In the lab, TiO2 (anatase, I41/amd) shows an electron mass of 1 m_e (single crystal). Within vdW-DF-cx, ramsdellite TiO2 (space group Pnma) is found to have an electron effective mass of 2.29 m_0.
Within HSE06, C$_{10}$H$_{14}$N$_4$NiO$_{10}$ (space group P$\bar{1}$, no. 2) (at p = 6 GPa) is found to have an electron effective mass of 3.68 m_0.
RbAu$_3$S$_2$ (space group C2/m, no. 12) was studied in SCAN, where its electron effective mass equals 0.37 m_0.
Within r2SCAN+D3(BJ), C$_4$O$_2$Se$_4$ (space group P2$_1$/c, no. 14) (constrained to the C$_4$O$_2$S$_4$ lattice) is found to have an electron effective mass of 1.83 m_0.
Cu$_2$ZnZrS$_4$ (space group Pmn2$_1$, no. 31) was studied in PBEsol (remark: doubtful), where its electron effective mass equals 1.20 m_0.
C$_2$H$_4$N$_4$ (space group P2$_1$/c, no. 14) (at p = 0.5 GPa) was studied in HSEsol, where its electron effective mass equals 1.06 m_0.
Within HSE06, Sr$_3$Ga$_3$Ge$_2$TaO$_{14}$ (space group P321, no. 150) is found to have an electron effective mass of 0.44 m_0.
SrMnTeO$_6$ (space group P312, no. 149) was studied in HSE06, where its electron effective mass equals 2.11 m_0.